DFT results

When C on O's site in KSnO(PO4) in Pna21 (site 4a at 0.11 0.82 0.53) is calculated with HSE06, the double donor level (+2/+1) above Ev is 2.02 eV, the double donor level (+2/+1) below Ec is 3.17 eV, the double acceptor level (-1/-2) above Ev is 4.89 eV and the double acceptor level (-1/-2) below Ec is 0.29 eV.
We ran r2SCAN with HSE06 band edges on Ba-site K in Ba2BN2F in Pnma, #62 (4c site (0.18, 0.25, 0.51)) (remark: further charges may be stable) and found that its acceptor level (0/-1) above Ev is 0.75 eV and its acceptor level (0/-1) below Ec is 2.94 eV.